1. HfTaTe4 [P-3m1], neutral Hf vacancy, 24-atom cell, from the pure elements: r2SCAN+D3(BJ) E_f 4.58 eV
2. Y2CaSe4 [#10]: DFT-PBEsol average electron effective mass 0.39 m0